DFT results

Q: What does hybrid DFT (HSE06) give for F11LaMo2 [Ibam]?
A: The calculated electronic band gap is 2.88 eV.

When ClCu (F-43m) is measured, the band gap is 3.42 eV (single crystal, direct) and the band gap is 3.3 eV.
Task: estimate the hybrid DFT (HSE06) result for rock-salt ClCu.
Answer: calculated direct gap Eg^dir 4.21 eV and bandgap calculated with spin–orbit coupling (SOC) 2.30 eV

Q: What does DFT (r2SCAN) give for CClNPbS [Pnma]?
A: The formation energy from the elements is -0.38 eV/atom.

Task: estimate the DFT (r2SCAN) result for Sr2PdAl3 [R-3m].
Answer: optical reflectivity R at 450 nm 54 %, optical reflectivity R at 550 nm 64 %, optical reflectivity R at 633 nm 66 % and optical reflectivity R at 650 nm 67 %

Task: estimate the DFT (r2SCAN) result for Ag2F8Mg3 [C2/m].
Answer: modulus of rigidity 16.8 GPa, modulus of elasticity 46.3 GPa, Poisson's coefficient ν 0.38, ρ 4.19 g/cm^3, incompressibility K 62.7 GPa and universal elastic anisotropy (AU) 1.6

Q: What does DFT (r2SCAN) give for Y4Zn5Ge6 [Cmc21]?
A: The elastic constant C11 is 162 GPa, the elastic constant C12 is 58.4 GPa, the elastic constant C13 is 37.5 GPa, the elastic constant C22 is 147 GPa, the elastic constant C23 is 44.7 GPa and the elastic constant C33 is 154 GPa.

Q: What does r2SCAN+rVV10 give for La2Ru [C2/m]?
A: The zz component of the Ru electric-field-gradient tensor in its principal axis system is -9.95 ×10²¹ V/m², the electric field gradient asymmetry η at the ruthenium nucleus is 0.58, the magnitude of the Ru quadrupole coupling constant is 111 MHz and the highest-frequency Ru NQR line is 31.4 MHz.

Task: estimate the hybrid DFT (HSE06) result for ordered Sn0.5Ge0.5S [Pm].
Answer: calculated electronic band gap 0.44 eV